With r²SCAN+rVV10 with HSE06 band edges, we obtain for P-3m1 TiS2(0001) on P42/mnm MgF2(110) a barrier height for holes going from TiS₂ to MgF₂ of 5.11 eV and a barrier height for electrons going from MgF₂ to TiS₂ of -3.91 eV. With r²SCAN+rVV10 with HSE06 band edges, we obtain for the ZnF₂(101)/Te₂O₅(001) heterojunction a barrier height for holes going from ZnF₂ to Te₂O₅ of -1.27 eV and a barrier height for electrons going from Te₂O₅ to ZnF₂ of 1.54 eV. With r²SCAN+rVV10 with HSE06 band edges, we obtain for the rhombohedral InSe(0001)/YAlO₃(110) heterojunction a barrier height for holes going from InSe to YAlO₃ of 2.13 eV and a barrier height for electrons going from YAlO₃ to InSe of -4.10 eV. With r²SCAN+rVV10 with HSE06 band edges, we obtain for the ZnSnSb₂(101)/CaSO₄(100) heterojunction a barrier height for holes going from ZnSnSb₂ to CaSO₄ of 4.58 eV and a barrier height for electrons going from CaSO₄ to ZnSnSb₂ of -3.27 eV.